Simulation summary

When tantalum substituting for germanium (6-fold site) in titanite-type CaGe2O5 (space group C2/c, monoclinic) (1 in 8) is calculated with DFT (PBEsol), the energy of substitution is -2.6 eV.

We ran MACE-MPA-0 (machine-learned potential) on Fe substituting for Sn (7-fold site) in Ru3Sn7 (space group Im-3m) (1 in 28) and found that its energy of substitution is 1.4 eV.

We ran DFT (PBEsol) on silicon substituting for tin in hexagonal SnTi2 (space group P63/mmc, hexagonal) (1 in 12) and found that its energy of substitution is -0.6 eV.

We ran r2SCAN meta-GGA on cadmium substituting for indium in tetragonal Ga2In4PdLa (space group P4/mmm, tetragonal) (1 in 16) and found that its energy of substitution is 0.1 eV.

When Cu substituting for Mo (10-fold site) in MoAl4 (space group Cm) (1 in 6) is calculated with r2SCAN+SOC (remark: doubtful: it includes the strain energy of another functional's geometry), the energy of substitution is 1.5 eV.

We ran DFT (PBEsol) on rubidium substituting for potassium in tetragonal AuK2Br4 (space group P4/mmm, tetragonal) (1 in 8) and found that its energy of substitution is 0.0 eV.

We ran r2SCAN meta-GGA on tin substituting for indium (site 1 of 4) in monoclinic Al2GaIn4N7 (space group Cm, monoclinic) (1 in 8) and found that its energy of substitution is 1.0 eV.

We ran MACE-MPA-0 (machine-learned potential) on Cl substituting for Se (site 1 of 2) in Li2BaSiSSe3 (space group Cm) (1 in 12) and found that its energy of substitution is -0.1 eV.

When indium substituting for zinc in orthorhombic ZnCdGeO4 (space group Imma, orthorhombic) (1 in 4) is calculated with PET-MAD-S 1.6+D3(BJ) (machine-learned potential), the energy of substitution is 0.1 eV.

When B substituting for N in Co3N (space group P6322) (1 in 6) is calculated with HSE06 hybrid DFT (remark: doubtful: it includes the strain energy of another functional's geometry), the energy of substitution is -2.1 eV.

When oxygen substituting for sulfur (2-fold site) in rhombohedral sodium metathioborate (space group R-3c, rhombohedral) (1 in 24) is calculated with DFT (PBEsol), the energy of substitution is -3.0 eV.

When Pb substituting for Ge in Cu2GeS3 (space group Imm2) (1 in 5) is calculated with vdW-DF2 (remark: doubtful: it includes the strain energy of another functional's geometry), the energy of substitution is 0.2 eV.

When phosphorus substituting for carbon in WC-type molybdenum monocarbide (1 in 18) is calculated with DFT (PBEsol), the energy of substitution is 0.4 eV.

We ran MACE-MPA-0 (machine-learned potential) on lithium substituting for germanium in rhombohedral GST124 (space group R3m, rhombohedral) (1 in 4) (remark: doubtful: it includes the strain energy of another functional's geometry) and found that its energy of substitution is -0.8 eV.

When lead substituting for scandium (site 1 of 2) in rhombohedral InSc3O6 (space group R-3, rhombohedral) (1 in 12) is calculated with MACE-MPA-0 (machine-learned potential), the energy of substitution is 7.4 eV.

We ran OFR2 on palladium substituting for tantalum (7-fold site) in orthorhombic Ta3B4 (space group Immm, orthorhombic) (1 in 15) (remark: doubtful: it includes the strain energy of another functional's geometry) and found that its energy of substitution is 2.4 eV.

We ran r2SCAN-L on aluminum substituting for cobalt in hexagonal WCoP2 (space group P63/mmc, hexagonal) (1 in 8) (remark: doubtful: it includes the strain energy of another functional's geometry) and found that its energy of substitution is 1.3 eV.

When barium substituting for titanium in L12 Pt3Ti (1 in 8) is calculated with HSE06 hybrid DFT (remark: doubtful), the energy of substitution is 3.4 eV.

We ran r2SCAN meta-GGA on Zr substituting for Ti (next to 1 Ru) in Ti4TaRu (space group C2/m) (1 in 24) and found that its energy of substitution is 0.5 eV.

When aluminum substituting for gallium in tetragonal GaRh2Mn (space group P4/mmm, tetragonal) (1 in 8) is calculated with r2SCAN meta-GGA, the energy of substitution is -0.7 eV.

When titanium substituting for lead in rock-salt lead telluride (1 in 16) is calculated with DFT-LDA (remark: doubtful: it includes the strain energy of another functional's geometry), the energy of substitution is 1.0 eV.

We ran r2SCAN meta-GGA on germanium substituting for gallium in tetragonal Ga4La3Cl (space group I4/mcm, tetragonal) (1 in 16) and found that its energy of substitution is -0.1 eV.

We ran r2SCAN meta-GGA on arsenic substituting for silicon in tetragonal ordered ZrSiTe0.5Se0.5 (space group P4mm, tetragonal) (1 in 8) and found that its energy of substitution is -0.3 eV.

When antimony substituting for arsenic in hexagonal AuTa4C2As (space group P-6m2, hexagonal) (1 in 4) is calculated with DFT (PBEsol), the energy of substitution is 1.6 eV.